Computed values

crystal, symmetry, case, method, result
orthorhombic intermetallic Nb₃W, "Immm, No. 71", -, "Eliashberg theory (on r²SCAN's linear response, with PBEsol's spin-orbit correction)", "ξ_clean (r²SCAN, incl. spin-orbit coupling correction, if any) 82 nm; λ × mean-squared phonon energy from r2SCAN (SOC correction included, if any) 259 meV²; logarithmic moment ω_log of the Eliashberg spectral function at the r2SCAN level, after any spin-orbit correction 14.8 meV"
hexagonal CoMoTe₄ (cobalt molybdenum telluride), "P6₃/mmc, No. 194", spin-orbit: if heavy, "Eliashberg theory (on r²SCAN's linear response, with PBEsol's spin-orbit correction)", "ξ_clean (r²SCAN, incl. spin-orbit coupling correction, if any) 69 nm; r2SCAN pairing gap variation over the Fermi surface, with spin-orbit correction if any 0.00 %; λ × mean-squared phonon energy from r2SCAN (SOC correction included, if any) 140 meV²"
AuCu3-type Sn₃Y, -, spin-orbit: if heavy, "Eliashberg theory (on r²SCAN's linear response, with PBEsol's spin-orbit correction)", "ξ_clean (r²SCAN, incl. spin-orbit coupling correction, if any) 52 nm; r2SCAN pairing gap variation over the Fermi surface, with spin-orbit correction if any 14 %; λ × mean-squared phonon energy from r2SCAN (SOC correction included, if any) 116 meV²"